Simulation summary

* Al7CrRu8O32 (P-1): DFT (r2SCAN) E_f -1.94 eV per atom
* hexagonal ErPd3Zn2 intermetallic (P63/mmc, No. 194): RPBE ΔE_C (RPBE) 4.145 eV, RPBE adsorption energy of CH3 1.40 eV, RPBE adsorption energy of C relative to that of CH3 2.75 eV